First-principles data

C$_6$N$_6$O$_3$ (P6$_3$/m, #176), fluorine replacing oxygen ($\mathrm{F_{O}}$) by the study of a defect in HSE06 (with r2SCAN+rVV10's lattice and size correction) => min(E$_T$ − E$_V$, E$_C$ − E$_T$) for the deepest defect level in HSE06 1.53 eV, impurity donor depth below the bottom of the conduction band with the HSE06 hybrid functional 1.53 eV
HfTiC2 (R-3m), (10-14) surface by DFT (r2SCAN) (remark: on (10−14), C next to Hf, H to C and Hf) => kinetic barrier to dissociation of surface-bound CH$_4$ with the r2SCAN meta-GGA 1.21 eV, activation barrier E$_a$ for dissociative adsorption of CH$_4$(g) calculated with the r2SCAN functional 1.08 eV, r2SCAN transition-state energy for CH$_4$ dissociation 1.08 eV
Dy$_2$SSe$_2$ (Immm, #71) by r2SCAN+rVV10 (remark: 4f moments left out) => total magnetic moment per atom 0.00 μB/atom
As$_7$Au$_8$O$_{32}$P (C2, #5) by hybrid DFT (HSE06) => mean atomic volume 15.8 Å³ per atom
CrF$_6$Hf (I4/mmm, #139) by r2SCAN+U => volumetric mass density 4.13 g/cm^3, signed distance to the hull of all other phases (positive above) 34 meV atom⁻¹
FePd6Au (P4/mmm), (112) surface by DFT (r2SCAN) => r2SCAN molecular adsorption energy of H$_2$S -0.76 eV
B$_2$Co$_5$GaTi$_2$ (P4/mbm, #127) by DFT (r2SCAN) => maximum local magnetic moment 0.55 μ_B, saturation magnetization 0.17 T, Fermi-level spin polarization magnitude 70 %, energy advantage of parallel spin alignment over the best alternative arrangement 7 meV per magnetic atom
Hf$_{15}$O$_{32}$Sn (P1, #1) by DFT (r2SCAN) => volumetric mass density 9.91 g/cm^3, signed distance to the hull of all other phases (positive above) 11 meV atom⁻¹, crystal binding energy relative to isolated atoms 7.62 eV atom⁻¹